First-principles data

With r2SCAN+U+rVV10, we obtain for C₈H₁₄CoO₁₂ (space group P-1, #2) an electron effective mass at 10° from the b axis of 2.2 mₑ, an electron mass 10° off the a-axis of 3.2 mₑ and an electron effective mass along a direction 2° from the reciprocal axis c* of 38 mₑ.
With r2SCAN, we obtain for AgF₆YZn (space group P-31c, #163) a me* in the ab plane of 0.56 mₑ and an electron effective mass along the c axis of 0.58 mₑ.